First-principles data

We ran transition-state theory on r2SCAN+rVV10 on the reaction OH* + aniline → NHPh* + H2O on (101) face of α-cristobalite (SiO$_2$) bearing 4.9 single silanol groups per square nanometer (10 Pa gas pressure, 1.63 nm² cell) (remark: not checked against measurements) and found that its Arrhenius activation energy for product desorption into the gas phase at 250 °C is 0.51 eV, its log10(ν$_{des}$ / s⁻¹) of the gaseous product at 250 °C is 16.1 and its log10 k$_{des}$ (k$_{des}$ in s⁻¹) for the gaseous product at 250 °C is 11.2. We ran transition-state theory on ωB97M-V//r2SCAN+rVV10 on the reaction O-H* + HfCp2Me2 → O-Hf(C5H5)2Me* + CH4 (HfCp2Me2 = bis(cyclopentadienyl)dimethylhafnium) on β-Si$_3$N$_4$(0001) with 6.0 OH/nm² and 6.0 NH/nm² (10 Pa gas pressure, 1.50 nm² cell) (remark: not checked against measurements; the slab has a lower form) and found that its Arrhenius activation energy for product desorption into the gas phase at 250 °C is 0.11 eV and its log10 k$_{des}$ (k$_{des}$ in s⁻¹) for the gaseous product at 250 °C is 12.2. When the reaction O-H* + MoO2Cl2 → O-MoO2Cl* + HCl at a full inhibitor layer of trichloro(propyl)silane (bound by Si(nPr)Cl3 + H* → SiC3H7Cl2* + HCl; 2.7 per nm²), less one molecule per cell, on a-Al$_2$O$_3$ slab with 7.2 surface OH per nm² (10 Pa gas pressure, 1.11 nm² cell) is calculated with transition-state theory on r2SCAN+rVV10 (remark: not checked against measurements; one patch of a glass that a learned potential made; the slab has a lower form; with estimated vibrations), the Arrhenius activation energy for product desorption into the gas phase at 400 °C is 0.52 eV, the log10(ν$_{des}$ / s⁻¹) of the gaseous product at 400 °C is 16.1 and the log10 k$_{des}$ (k$_{des}$ in s⁻¹) for the gaseous product at 400 °C is 12.2.